Computed values

Compound; Space group; System; Theory; Shortest In–N separation, defect charge 0 [angstrom]; Displacement of In from the lattice site in charge state 0 [angstrom]; Shortest In–N separation, defect charge -1 [angstrom]; Displacement of In from the lattice site in charge state -1 [angstrom]; Shortest In–N separation, defect charge -3 [angstrom]; Displacement of In from the lattice site in charge state -3 [angstrom]
β-Si3N4; P63/m; In on Si's site; DD-RSH-CAM; 2.00; 0.13; 2.02; 0.09; 2.18; 1.89